DFT results

[DFT (PBEsol)] Co7Ni2 (space group P-31m), neutral Ni vacancy, 27-atom cell: density of states N(E) averaged over approximately EF ± 0.4 eV = 1.116 states/eV per atom, DOS spin polarization near EF = -62.02 %, net spin magnetization integrated over the cell = 38 μB, maximum site-projected spin moment = 1.811 μB
[r2SCAN+rVV10] Ag4Cu5 intermetallic (space group Cm), cobalt on the copper site (Co_Cu) (site 2 of 5), 1 in every 20 substituted: density of states N(E) averaged over approximately EF ± 0.4 eV = 0.294 states/eV per atom, DOS spin polarization near EF = -3.97 %, net spin magnetization integrated over the cell = 1.993 μB, maximum site-projected spin moment = 1.954 μB